wz-GaN:Zn,Zr with 16.7% Zn and 16.7% Zr as percentages of all cation sites, stress-free, one quasi-random Ga32Zn8Zr8N48 cell, single domain by r²SCAN (remark: not checked against measurements) -> e33 1.66 C/m², e31 -0.49 C/m², e15 -0.26 C/m², e31,f -1.19 C/m²
polar Pca2₁ phase of HfO2 with 6.25 cat.% In and compensating vacancies on 1.56% of O sites, (001) film at -2% biaxial strain, one quasi-random Hf30In2O63 cell, single domain, axis 1 the long one and 3 along the polarization as counted from fluorite by PBEsol (remark: not checked against measurements) -> e33 -0.61 C/m², e31 -0.78 C/m², e32 -1.23 C/m², e15 0.04 C/m², e24 0.77 C/m²
wz-AlN with a cation-site Y concentration of 8.33%, (0001) film at +1% biaxial strain, one quasi-random Al44Y4N48 cell, single domain by LDA (remark: not checked against measurements) -> e33 2.08 C/m², e31 -0.68 C/m², e15 -0.31 C/m², e31,f -1.52 C/m²
wz-AlN:Ca,Hf with 25% Ca and 25% Hf as percentages of all cation sites, stress-free, one quasi-random Al24Ca12Hf12N48 cell, single domain by r²SCAN (remark: not checked against measurements) -> e33 2.38 C/m², e31 -0.61 C/m², e15 -0.27 C/m², e31,f -2.26 C/m²
wz-AlN with a cation-site B concentration of 8.33%, (0001) film at -2% biaxial strain, one quasi-random Al44B4N48 cell, single domain by r2SCAN+rVV10 (remark: not checked against measurements) -> e33 0.93 C/m², e31 -0.66 C/m², e15 -0.41 C/m², e31,f -0.91 C/m²
polar Pca2₁ phase of ZrO2 with 3.12 cat.% Ni and compensating vacancies on 1.56% of O sites, stress-free, one quasi-random Zr31NiO63 cell, single domain, axis 1 the long one and 3 along the polarization as counted from fluorite by PBEsol (remark: not checked against measurements) -> e33 -1.36 C/m², e31 -1.35 C/m², e32 -1.62 C/m², e15 -0.22 C/m², e24 0.74 C/m²
polar Pca2₁ phase of Hf0.5Zr0.5O2 with 3.12 cat.% Co and compensating vacancies on 1.56% of O sites, stress-free, one quasi-random Zr16Hf15CoO63 cell, single domain, axis 1 the long one and 3 along the polarization as counted from fluorite by HSE06 (remark: not checked against measurements) -> e33 -1.20 C/m², e31 -1.79 C/m², e32 -1.57 C/m², e15 -0.30 C/m², e24 0.56 C/m²
wurtzite AlN with Si on 12.5% of the cation sites and compensating vacancies on 4.17% of the cation sites, stress-free, one quasi-random Al40Si6N48 cell, single domain by r2SCAN+rVV10 (remark: not checked against measurements) -> e33 1.50 C/m², e31 -0.54 C/m², e15 -0.31 C/m², e31,f -0.96 C/m²
wz-GaN:Zn,Hf with 8.33% Zn and 8.33% Hf as percentages of all cation sites, stress-free, one quasi-random Ga40Zn4Hf4N48 cell, single domain by PBEsol (remark: not checked against measurements) -> e33 1.15 C/m², e31 -0.50 C/m², e15 -0.28 C/m², e31,f -0.87 C/m²
polar Pca2₁ phase of ZrO2 with 6.25 cat.% Y and compensating vacancies on 1.56% of O sites, (001) film at +1% biaxial strain, one quasi-random Zr30Y2O63 cell, single domain, axis 1 the long one and 3 along the polarization as counted from fluorite by LDA (remark: not checked against measurements) -> e33 -1.87 C/m², e31 -1.20 C/m², e32 -1.62 C/m², e15 -0.21 C/m², e24 0.69 C/m²
wurtzite Al0.75Sc0.25N with Ca on 4.17% of the cation sites and Zr on 4.17% of the cation sites, stress-free, one quasi-random Al32Sc12Zr2Ca2N48 cell, single domain by LDA (remark: not checked against measurements) -> e33 2.59 C/m², e31 -0.79 C/m², e15 -0.33 C/m², e31,f -2.49 C/m²
polar Pca2₁ phase of Hf0.5Zr0.5O2 with 6.25 cat.% Mg and compensating vacancies on 3.12% of O sites, (001) film at 0% biaxial strain, one quasi-random Hf15Zr15Mg2O62 cell, single domain, axis 1 the long one and 3 along the polarization as counted from fluorite by PBEsol (remark: not checked against measurements) -> e33 -0.73 C/m², e31 -0.56 C/m², e32 -1.09 C/m², e15 0.03 C/m², e24 0.77 C/m²
polar orthorhombic (Pca21) Hf0.5Zr0.5O2, (011) film at -1% biaxial strain, one quasi-random Hf16Zr16O64 cell, single domain, axis 1 the long one and 3 along the polarization as counted from fluorite by LDA (remark: not checked against measurements) -> e33 -1.66 C/m², e31 -0.99 C/m², e32 -1.44 C/m², e15 -0.09 C/m², e24 0.81 C/m²
wz-Al0.75Sc0.25N with a cation-site La concentration of 8.33%, (0001) film at 0% biaxial strain, one quasi-random Al32Sc12La4N48 cell, single domain by r²SCAN (remark: not checked against measurements) -> e33 2.20 C/m², e31 -0.62 C/m², e15 -0.42 C/m², e31,f -1.72 C/m²
wz-GaN:Ca,Hf with 8.33% Ca and 8.33% Hf as percentages of all cation sites, (0001) film at +2% biaxial strain, one quasi-random Ga40Ca4Hf4N48 cell, single domain by r2SCAN+rVV10 (remark: not checked against measurements) -> e33 1.51 C/m², e31 -0.31 C/m², e15 -0.20 C/m², e31,f -0.88 C/m²
charge-compensated wurtzite Al0.67Sc0.33N with 2.08% of the cation sites and 2.08% of the N sites vacant, stress-free, one quasi-random Al31Sc16N47 cell, single domain by r2SCAN+rVV10 -> e33 2.62 C/m², e31 -0.67 C/m², e15 -0.21 C/m², e31,f -2.47 C/m²
wz-AlN:Ca,Zr with 12.5% Ca and 12.5% Zr as percentages of all cation sites, stress-free, one quasi-random Al36Ca6Zr6N48 cell, single domain by r2SCAN+rVV10 (remark: not checked against measurements) -> e33 2.00 C/m², e31 -0.68 C/m², e15 -0.30 C/m², e31,f -1.66 C/m²
Gd,F-codoped polar orthorhombic ZrO2 (Pca2₁) with Gd on 3.12% of cation sites and F on 1.56% of anion sites, stress-free, one quasi-random Zr31GdO63F cell, single domain, axis 1 the long one and 3 along the polarization as counted from fluorite by PBEsol (remark: not checked against measurements) -> e33 -1.53 C/m², e31 -1.54 C/m², e32 -1.77 C/m², e15 -0.26 C/m², e24 0.77 C/m²
polar Pca2₁ phase of Hf0.5Zr0.5O2 with 18.8 cat.% La and compensating vacancies on 4.69% of O sites, stress-free, one quasi-random Hf13Zr13La6O61 cell, single domain, axis 1 the long one and 3 along the polarization as counted from fluorite by r2SCAN+rVV10 (remark: not checked against measurements; the polar phase is strongly distorted; functionals disagree widely) -> e33 -0.06 C/m²
wz-Zn0.67Mg0.33O with a cation-site Ca concentration of 4.17%, stress-free, one quasi-random Zn30Mg16Ca2O48 cell, single domain by r2SCAN+rVV10 (remark: not checked against measurements) -> e33 1.56 C/m², e31 -0.66 C/m², e15 -0.47 C/m², e31,f -1.62 C/m²
wz-AlN:Ca,Hf with 8.33% Ca and 8.33% Hf as percentages of all cation sites, stress-free, one quasi-random Al40Ca4Hf4N48 cell, single domain by HSE06 (remark: not checked against measurements) -> e33 1.74 C/m², e31 -0.64 C/m², e15 -0.34 C/m², e31,f -1.36 C/m²
Sn-doped polar orthorhombic (Pca2_1) HfO2 with Sn on 3.12% of the cation sites and uncompensated vacancies on 3.12% of the O sites, stress-free, one quasi-random Hf31SnO62 cell, single domain, axis 1 the long one and 3 along the polarization as counted from fluorite by LDA (remark: not checked against measurements) -> e33 -1.39 C/m², e31 -1.34 C/m², e32 -1.51 C/m², e15 -0.18 C/m², e24 0.63 C/m²
polar orthorhombic (Pca21) HfO2 with Ce on 6.25% of the cation sites, (001) film at 0% biaxial strain, one quasi-random Hf30Ce2O64 cell, single domain, axis 1 the long one and 3 along the polarization as counted from fluorite by r²SCAN (remark: not checked against measurements) -> e33 -1.35 C/m², e31 -1.81 C/m², e32 -1.47 C/m², e15 -0.26 C/m², e24 0.62 C/m²
polar Pca2₁ phase of Hf0.5Zr0.5O2 with 9.38 cat.% Ni and compensating vacancies on 4.69% of O sites, stress-free, one quasi-random Zr15Hf14Ni3O61 cell, single domain, axis 1 the long one and 3 along the polarization as counted from fluorite by HSE06 (remark: not checked against measurements) -> e33 -0.66 C/m², e31 -0.48 C/m², e32 -0.70 C/m², e15 0.03 C/m², e24 0.93 C/m²
HfO2 doped with 12.5% Mo (cation-site basis) in the polar orthorhombic Pca2_1 phase, with 6.25% cation vacancies (cation-site basis) as charge compensation, stress-free, one quasi-random Hf26Mo4O64 cell, single domain, axis 1 the long one and 3 along the polarization as counted from fluorite by r2SCAN+rVV10 (remark: not checked against measurements; functionals disagree widely) -> e33 -1.87 C/m²
wz-ZnO with a cation-site Ca concentration of 8.33%, (0001) film at -2% biaxial strain, one quasi-random Zn44Ca4O48 cell, single domain by r2SCAN+rVV10 (remark: not checked against measurements) -> e33 1.17 C/m², e31 -0.77 C/m², e15 -0.60 C/m², e31,f -1.39 C/m²
wz-GaN with a cation-site Y concentration of 16.7%, (0001) film at -2% biaxial strain, one quasi-random Ga40Y8N48 cell, single domain by LDA (remark: not checked against measurements) -> e33 0.94 C/m², e31 -0.71 C/m², e15 -0.51 C/m², e31,f -1.08 C/m²
Al/Ta co-substituted Pca2₁ HfO2 (Al on 3.12% of cation sites, Ta on 3.12% of cation sites), stress-free, one quasi-random Hf30AlTaO64 cell, single domain, axis 1 the long one and 3 along the polarization as counted from fluorite by r²SCAN (remark: not checked against measurements) -> e33 -1.40 C/m², e31 -2.32 C/m², e32 -1.59 C/m², e15 -0.40 C/m², e24 0.65 C/m²
La/W co-substituted Pca2₁ HfO2 (La on 12.5% of cation sites, W on 6.25% of cation sites), stress-free, one quasi-random Hf26La4W2O64 cell, single domain, axis 1 the long one and 3 along the polarization as counted from fluorite by HSE06 (remark: not checked against measurements) -> e33 -2.03 C/m², e31 -3.17 C/m², e32 -1.30 C/m², e15 -0.46 C/m², e24 0.08 C/m²
polar Pca2₁ phase of Hf0.5Zr0.5O2 with 18.8 cat.% In and compensating vacancies on 4.69% of O sites, stress-free, one quasi-random Hf13Zr13In6O61 cell, single domain, axis 1 the long one and 3 along the polarization as counted from fluorite by LDA (remark: not checked against measurements; the polar phase is strongly distorted; a more distorted form of the stress-free polar phase is lower) -> e33 -0.36 C/m², e31 0.28 C/m², e32 -0.73 C/m², e15 0.10 C/m², e24 0.82 C/m²
wurtzite Al0.67Sc0.33N with Ga on 8.33% of the cation sites, stress-free, one quasi-random Al28Sc16Ga4N48 cell, single domain by r2SCAN+rVV10 (remark: not checked against measurements) -> e33 2.46 C/m², e31 -0.73 C/m², e15 -0.25 C/m², e31,f -2.28 C/m²
wz-AlN:Mg,Si with 25% Mg and 25% Si as percentages of all cation sites, stress-free, one quasi-random Al24Mg12Si12N48 cell, single domain by PBEsol (remark: not checked against measurements) -> e33 1.54 C/m², e31 -0.59 C/m², e15 -0.31 C/m², e31,f -1.10 C/m²